We ran PBEsol on orthorhombic OsK₂Cl₃Br₃ (Fmm2) and found that its magnetic moment is 0.22 Bohr magnetons per atom.
We ran PBE on monoclinic HfSiO₄ (P2₁) and found that its effective mass of electrons is 1.18 m₀.
We ran PBE on tetragonal Sc₂LuLaO₆ (P4/mmm) and found that its heat of formation is -3.14 eV per atom.
We ran r2SCAN on a sheet of BiSbI6 (-1% uniaxial strain along a shortest lattice vector) and found that its calculated energy gap is 2.58 eV.
When monoclinic YLa₃O₆ (Pm) (under biaxial strain of -1.5% in the (001) plane) is calculated with r2SCAN, the unit cell dimension a is 5.954 angstrom, the unit-cell parameter b is 3.820 angstrom, the c-axis lattice parameter is 6.820 angstrom, the volumetric mass density is 6.441 g/cm³, the nearest-neighbor distance averaged over all atoms is 2.351 angstrom and the distance from yttrium to the closest atom in its first coordination shell is 2.238 angstrom.
We ran PBE+D3(BJ) on hexagonal ReNbSe₄ (P6̄m2) and found that its heat of formation is -0.51 eV per atom.
When tetragonal MnHfSr₂O₆ (P4/mmm) (+1.5% axial strain in the [100] direction) is calculated with SevenNet-l3i5 (machine-learned potential) (remark: not the ground state), the volume per atom is 13.2 Å^3/atom.
We ran r2SCAN on cubic Mn₂Rb₂O₃ (I2₁3) and found that its calculated gap between occupied and unoccupied bands at the sampled k-points (may overestimate the band gap, reported as 0 below 0.1 eV) is 0.65 eV.